DFT results

With GGA-PBEsol, we obtain for YSr₂N₂ (R3̄m) a density of 4.46 g/cm³ and a states at Fermi level of 0.17 per eV per atom.
Calculations on In₄Se₃S (R3m) with r2SCAN+rVV10 yield a volume of 28.7 Å³ per atom.